First-principles data

1. Ga2AsBi (I-42d): r2SCAN a 6.017 angstrom, unit-cell edge length c 11.92 angstrom, mass per unit volume 6.517 g cm⁻³, mean nearest-neighbour distance 2.542 angstrom, minimum distance from Ga to its nearest neighbors 2.481 angstrom, longest Ga–X distance (X = first-shell neighbor) 2.724 angstrom
2. MnFe2PtCo2 (Cmmm): PBEsol (remark: doubtful: the cells may differ in a second way, such as a distortion that only some of them made, so their differences needn't come from the stated change) net magnetic moment μ 2.2 μB per atom